formula, case, theory, remark, (0/+1) donor level above the valence band [eV], (0/+1) donor level below the conduction band [eV]
baddeleyite-type HfO2, "palladium atom occupying a hafnium lattice site (Pd_{Hf}), total spin moment of 1 μB in the +1 charge state and 0 μB in the 0 charge state", DFT-r2SCAN, one charge would lose its carrier to a band; the host itself traps this carrier about as well; this method missed its lab check, -0.08, 4.67